When an N vacancy in the interfacial region of pseudomorphic Al0.25Ga0.75N on GaN(0001) (1.0 Å into the Al0.25Ga0.75N from interface 1, the Ga face, (0001), of GaN against Al0.25Ga0.75N, total charge +1, reaction: the N vacancy + H2 → 2 H on its cations) is calculated with r2SCAN + harmonic transition-state theory (remark: one path at one site in one model; only H's modes are counted; no tunnelling; not checked against measurements), the kinetic isotope effect on the reverse rate, hydrogen over deuterium (at 125 °C) is 1.5 and the kinetic isotope effect on the reverse rate, hydrogen over deuterium (at 400 °C) is 1.4.
We ran r2SCAN + harmonic transition-state theory on a regular O atom near the interface of Al2O3 on cation-terminated In0.5Ga0.5As(001) (1.5 Å into the amorphous Al2O3 from interface 2, the lower cation-terminated (001) face of In0.5Ga0.5As against Al2O3, total charge +1, reaction: H in a bond of the channel → H on the interface's O) (remark: one path at one site in one model; the bonds that change differ from those named; the products have a lower arrangement; only H's modes are counted; no tunnelling; not checked against measurements) and found that its kinetic isotope effect on the reverse rate, hydrogen over deuterium (at 125 °C) is 5.7 and its kinetic isotope effect on the reverse rate, hydrogen over deuterium (at 400 °C) is 2.9.
When a regular Si-O bond near the interface of SiO2 on the polar faces of Al0.25Ga0.75N (1.4 Å into the amorphous SiO2 from interface 2, the N face, (000-1), of Al0.25Ga0.75N against SiO2, total charge 0, reaction: Si-O + H2 → Si-H + H-O) is calculated with r2SCAN + harmonic transition-state theory (remark: one path at one site in one model; the bonds that change differ from those named; the products have a lower arrangement; only H's modes are counted; no tunnelling; not checked against measurements), the kinetic isotope effect on the reverse rate, hydrogen over deuterium (at 125 °C) is 3.3 and the kinetic isotope effect on the reverse rate, hydrogen over deuterium (at 400 °C) is 2.3.
When O vacancy near the amorphous ZrO2/amorphous Al2O3 interface (0.6 Å into the amorphous ZrO2 from interface 1, total charge +2, reaction: H in the O vacancy + H on a nearby anion → the vacancy + H2) is calculated with r2SCAN + harmonic transition-state theory (remark: one path at one site in one model; the products have a lower arrangement; only H's modes are counted, with one too many at the saddle; no tunnelling; not checked against measurements), the kinetic isotope effect on the reverse rate, hydrogen over deuterium (at 125 °C) is 1.9 and the kinetic isotope effect on the reverse rate, hydrogen over deuterium (at 400 °C) is 1.6.
We ran r2SCAN + harmonic transition-state theory on an unbroken Si-O bond near the interface between amorphous SiO2 and β-Ga2O3(-201) (1.7 Å into the amorphous SiO2 from interface 1, total charge 0, reaction: Si-O + H2 → Si-H + H-O) (remark: one path at one site in one model; the bonds that change differ from those named; an end point may not be fully relaxed; more than one step, with one saddle converged; only H's modes are counted; no tunnelling; not checked against measurements) and found that its kinetic isotope effect on the reverse rate, hydrogen over deuterium (at 125 °C) is 1.6 and its kinetic isotope effect on the reverse rate, hydrogen over deuterium (at 400 °C) is 1.5.